According to DFT (PBE), PdCo₂IrSi₈ (space group P2/m, no. 10) (remark: doubtful: it includes the strain energy of another functional's geometry) has a mixing energy relative to PdCo₃Si₈ and PdIr₃Si₈ in the Cmmm structure of 10.60 meV per atom.